Formula; Symmetry; System; Functional; Remark; Result
orthorhombic AlIn3AsSb3; Pmm2, no. 25; -; HSE06; -; volume 31.7 Å³/atom
PtPd3; Cmmm; -; HSE06; -; "density of states within about 0.2 eV of the Fermi level 1.374 states/eV per atom; mean Fermi velocity 3.286 10⁵ m/s"
tetragonal ZrRuAu2; P4/mmm, no. 123; -; PBEsol+DMFT; -; "largest lasting moment of a d shell in the paramagnet 0.032 μB; largest instantaneous moment of a d shell 1.470 μB; mass enhancement of the quasiparticles 1.024"
A15 vanadium-gallium; -; (001)-plane biaxial strain: +1.5%; r2SCAN; without LO-TO splitting; highest zone-center phonon 265 cm-1
orthorhombic YCuSi; Cmcm, no. 63; -; PBEsol; -; density of states within about 0.4 eV of the Fermi level 0.446 states/eV per atom
tetragonal CaYRu2Si2; P4mm, no. 99; -; r2SCAN; -; "density 5.495 g/cm³; mean distance to the nearest neighbour 2.601 Å; lattice constant a 4.238 Å; lattice constant c 6.515 Å; mean distance from the Ca site to its 10 nearest neighbours 3.115 Å"
Sc2InAlN4; R-3m; -; PBEsol; -; formation energy -1.28 eV/atom
orthorhombic ordered PbSe0.5Te0.5; Pmmn, no. 59; -; WC; doubtful: it includes the strain energy of another functional's geometry; formation energy -0.44 eV/atom
Ga2Al3P3Bi2; Imm2; -; PBEsol; without LO-TO splitting; highest zone-center phonon 418 cm-1
orthorhombic ordered TiGe0.5Si1.5; Pmm2, no. 25; -; r2SCAN; -; resistivity at 300 K 20.4 μΩ cm
Sr3AsClBr2; P4/mmm; -; AFQMC; -; cohesive energy 3.906 eV/atom
hexagonal ordered LaCl1.5I1.5; P-6, no. 174; -; PBEsol; -; "hole mass (harmonic mean over directions) 0.743 m_e; shear modulus (Hill average) 16.79 GPa; Young's modulus (Hill average) 42.85 GPa; elastic constant C11 47.06 GPa; elastic constant C12 15.67 GPa"
tetragonal CuAgCdSnS4; I-4, no. 82; -; HSE12; -; calculated band gap 1.59 eV
YSc2C2; P-3m1; -; optPBE-vdW; -; density of states within about 0.4 eV of the Fermi level 0.505 states/eV per atom
monoclinic CaGe3S4; Pm, no. 6; (010)-plane biaxial strain: +2.4%; rVV10; without LO-TO splitting; highest zone-center phonon 257 cm-1
tetragonal Y2SiMoO8; I-4, no. 82; (001)-plane biaxial strain: -1.2%; HSE06; -; calculated band gap 3.75 eV